Simulation summary

DFT-PBEsol gives alpha-quartz SiO2 (space group P3121) an energy relative to the rutile structure of -59.09 meV/atom.
revPBE+D3(BJ) predicts that rutile GeO2 (space group P42/mnm) (relaxed from the Pnnm structure) has an energy relative to the rutile structure of 0.000 meV/atom.